* bare TiO₂(110) in the rutile structure, ordered monolayer of the carboxylic acid C7H5F9O2 (R-COOH → RCOO* + H*, R = 1H,1H,2H,2H-perfluorohexyl, H* on a surface anion): BEEF-vdW on rev-vdW-DF2 geometries (remark: not checked against measurements; sensitive to the slab's thickness; a small difference, which magnifies errors) energy change per molecule added on taking the packing density from 2.09 to 2.61 per nm² (negative if energy is released) -1.7 eV